DFT results

r²SCAN+rVV10 run on Ag5Bi4Se4S5 (I4/mmm), (101) surface (remark: perhaps lowered by a distortion) finished: surface energy per unit area = 0.50 J/m²
r²SCAN+rVV10 run on ZnPd3F8 (Cmmm), (021) surface (remark: may be polar) finished: surface energy per unit area = 0.93 J/m²